Computed values

DFT (PBEsol) predicts that the (11-20) surface of Ga2AlPSb2 in P3m1 (4.2 Å film) has an E<sub>surf</sub> of 0.47 J/m2. PW91 gives a (110) slab of β-NiH (21.1-Å-thick slab) (remark: doubtful: it includes the strain energy of another functional's geometry) an E<sub>surf</sub> of 1.53 J/m2. DFT (PBEsol) predicts that the (110) surface of PtAl in P4/mmm (11.4 Å film) (remark: doubtful: it includes the strain energy of another functional's geometry) has an E<sub>surf</sub> of 1.11 J/m2. optB86b-vdW predicts that a (11-20) slab of L11 NiCu (7.4-Å-thick slab) (remark: doubtful: it includes the strain energy of another functional's geometry) has an E<sub>surf</sub> of 2.36 J/m2. RPBE predicts that a (010) slab of Zr<sub>2</sub>CN in #12 (4.9-Å-thick slab) (remark: doubtful: it includes the strain energy of another functional's geometry) has an E<sub>surf</sub> of 3.01 J/m2. optB86b-vdW gives a (0001) slab of Pt<sub>2</sub>Al<sub>3</sub> in #164 (5.2-Å-thick slab) (remark: doubtful: it includes the strain energy of another functional's geometry) an E<sub>surf</sub> of 1.61 J/m2. DFT (PBEsol) gives a (110) slab of B11 ZrAg (7.3-Å-thick slab) an E<sub>surf</sub> of 1.68 J/m2. DFT (PBE) gives a (11-20) slab of WC-type TaN (4.4-Å-thick slab) (remark: doubtful: it includes the strain energy of another functional's geometry) an E<sub>surf</sub> of 3.24 J/m2. DFT (PBE) gives a (11-20) slab of GaAlN<sub>2</sub> in #156 (6.3-Å-thick slab) an E<sub>surf</sub> of 1.88 J/m2. DFT (r2SCAN) gives a (110) slab of AgPb in #221 (12.9-Å-thick slab) (remark: doubtful: it includes the strain energy of another functional's geometry) an E<sub>surf</sub> of 0.49 J/m2. PET-OMat-S (machine-learned potential) gives a (100) slab of GaAl in #39 (18.3-Å-thick slab) an E<sub>surf</sub> of 0.62 J/m2. DFT-LDA gives a (110) slab of Cd in #139 (13.6-Å-thick slab) (remark: doubtful: it includes the strain energy of another functional's geometry) an E<sub>surf</sub> of 0.49 J/m2. Experiment gives Cd (phase not stated) a mean surface energy of 0.675 J/m² (563 to 573 K).